interstitial H in amorphous In-Ga-Zn-O with an In:Ga:Zn atomic ratio of 2:2:1, mean over O sites bonded to 3 In + 1 Ga by r²SCAN (remark: a learned potential made the glass; not checked against measurements) => E − ⟨E⟩ over O sites at q = +1 0.18 eV
tetragonal (P42/nmc) phase of HfO2 doped with Sm on 12.5% of cation sites, with 3.12% of the O sites vacant for charge compensation, stress-free, one quasi-random Hf28Sm4O62 cell by HSE (remark: not checked against measurements; the tetragonal cell is distorted, and is tetragonal only on average; nearer to cubic than to tetragonal) => min(a_pc, b_pc, c_pc) 5.127 Å, second-longest pseudocubic lattice parameter 5.145 Å, longest pseudocubic lattice parameter 5.147 Å
α-cristobalite SiO2(101) with 4.9 × 10¹⁴ F atoms per cm², reaction Si* + F* + CH3SH(g) → Si(SCH3)* + HF(g) at a top Si atom (originally bonded to 3 O and 1 F), 1.63 nm² cell by ωB97M-V//r2SCAN+rVV10 (remark: not checked against measurements) => ligand-uptake reaction energy 0.80 eV
low-density a-InGaZnO4 (ρ = 4.75 g/cm³), O atom (bonded to 2 In and 1 Ga; 2.96 Å from the defect) at an O vacancy holding one H (charge -1; as H on metal; the missing O was bonded to 2 In and 1 Zn; nearest metals Zn at 1.8 Å, In at 2.3 Å, In at 2.3 Å, Ga at 3.2 Å and Ga at 3.7 Å) by r²SCAN (remark: such values missed their lab check; a learned potential made the glass; metals trap two of the electrons, and in HSE06 such forms are almost never as stable as charge +1; the sign means little, as η is near 1) => ¹⁷O C_Q 5.36 MHz, asymmetry parameter η of the electric field gradient tensor 0.92
perovskite-structured LaLuO3, (001) film at -2% biaxial strain, space group P21/m by r2SCAN+rVV10 (remark: not checked against measurements) => effective coordination number (ECoN) of Lu 6, largest deviation of Lu from its ideal lattice site 0.00 Å, largest deviation of O from its ideal lattice site 0.74 Å
reaction ZrCl4* + SiH3* → ZrCl3* + SiH3Cl* on Si-terminated ZrSi2(021) (axes c < a < b) by optB88-vdW//rev-vdW-DF2 (remark: the same calculation in rev-vdW-DF2 missed its lab check; the saddle has no imaginary mode on a rigid slab) => activation barrier with respect to the separately adsorbed reactants 1.11 eV
MFM capacitor at V = 0 (film: Pca21 Hf0.5Zr0.5O2 (001), both electrodes: TaC (111) with C termination), 8 cation planes thick, ordered alloy, rock-salt TaC strained to fit the film, single domain, polarization counted from cubic fluorite by PBEsol with a finer k-mesh on r2SCAN+rVV10 geometries (remark: the same calculation in r2SCAN+rVV10 missed its lab check; an electrode reconstructed; an interface reacted; includes any change in the interface's bonding) => Φ_n(P away from electrode) − Φ_n(P toward electrode) -0.18 eV
adsorbed CHCC on Rh(211) by r2SCAN+rVV10//rev-vdW-DF2 (remark: the same calculation in rev-vdW-DF2 missed its lab check; the slab's lower magnetic state isn't used) => formation energy (reference species: CH4(g), H2(g)) 3.64 eV
adsorbed CHCCH on Mo(110) by RPBE//rev-vdW-DF2 (remark: the same calculation in rev-vdW-DF2 missed its lab check) => formation energy (reference species: CH4(g), H2(g)) 3.09 eV
bare Ru(0001) slab, reaction Ta(NMe2)5 → C10H29N5Ta* + H* (by C-H scission; Ta(NMe2)5 = pentakis(dimethylamido)tantalum) at a full inhibitor layer of aniline (bound by aniline → C6H6N* + ½ H2; 1.9 per nm²), less one molecule per cell,, 1.57 nm² cell, gas at 10 Pa by transition-state theory on optB88-vdW//r2SCAN+rVV10 (remark: not checked against measurements; assumes that the H is carried off; with estimated vibrations) => log₁₀ of the net reaction rate per surface site (s⁻¹) at 150 °C, side reactions ignored 4.1, log₁₀ of the net reaction rate per surface site (s⁻¹) at 250 °C, side reactions ignored 2.9, log₁₀ of the net reaction rate per surface site (s⁻¹) at 350 °C, side reactions ignored 1.5
Si3N4 on (1-100) GaN, N atom (bonded to 4 Ga at 1.95 to 2.00 Å; 1.6 Å into the GaN from the interface) in a stack by HSE (remark: one small model of the interface) => ground-state intrinsic atomic orbital charge q_IAO of N -0.86 e
freestanding (101)-oriented tetragonal ZrO2 (P42/nmc) thin film with a thickness of 5 cation layers, indexed on a 3.6 × 3.6 × 5.2 Å cell, with 1 HCl taken up on each face per 45 Å² cell by r2SCAN on r2SCAN+rVV10 geometries (remark: not checked against measurements; sensitive to the arrangement of H) => absolute vacuum-level difference between the two surfaces 0.01 eV